Calculations on a (100) film of MgFeF4 (about 10 Å thick ({110} on the underlying tetragonal axes), with Br for the outermost F) with r2SCAN yield a density of states within about 0.2 eV of the Fermi level of 0.426 states/eV per atom, a spin polarisation near the Fermi level of -84.37 % and a largest spin moment on one atom of 3.465 μB.
Calculations on a neutral vacant molybdenum site (site 1 of 2) in 1T'-MoTe2 (supercell of 24 atoms, under molybdenum-rich conditions) with PBE+D3(BJ) yield a defect formation energy of 2.17 eV.
Calculations on the GeSi2(11-20) surface (space group P3m1, no. 156) (H-capped slab of thickness 3.9 Å) with HSEsol yield a calculated smallest direct gap of 2.817 eV.
Calculations on Li3PS4 (space group I-42m) with PBE+D3(BJ) yield a volume of 18.6 Å³ per atom.
With WC, we obtain for an iodine substitutional on selenium (site 1 of 3) in a sheet of Sb2Se3 (8.33% I doping) a net spin moment of the cell of 0.996 μB and a largest spin moment on one atom of 0.543 μB.
With PBEsol, we obtain for a neutral As-on-Cu antisite (next to 4 As and 8 Cu) in Cu6PAs (space group P4/mmm) (32-atom cell, from the pure elements) a defect formation energy of 1.32 eV.
With PBEsol, we obtain for the ordered AlP0.5As0.25Sb0.25(11-20) surface (space group R3m, no. 160) (film thickness 4.0 Å) an electron affinity of 3.80 eV.
Calculations on the (11-20) surface of wurtzite BP (space group P63mc) (4.7 Å film) with PBE+D3(BJ) yield an ionization potential of 5.72 eV.
With PBE, we obtain for a neutral vacant tin site (site 1 of 2) in Ag-Cu-Sn compound Ag5CuSn2 (space group Pmm2, no. 25) (simulation box of 32 atoms) a mean outward shift of the defect site's first shell of neighbours of -0.046 Å and a largest shift of a host atom of 0.123 Å.
Calculations on GaAl2BP4 (space group Pm, no. 6) with HSE06@PBE yield a calculated band gap of 1.64 eV.
Calculations on a gallium substitutional on copper in CuTi2S4 (copper titanium sulfide) (space group I41/amd, no. 141) (1 out of 4) with PBE yield a substitution energy of 0.07 eV.
With PBE, we obtain for Mo3IrO8 (molybdenum iridium oxide) (space group R-3, no. 148) a density of states within about 0.4 eV of the Fermi level of 0.361 states/eV per atom, a spin polarisation near the Fermi level of 43.88 % and a largest spin moment on one atom of 0.926 μB.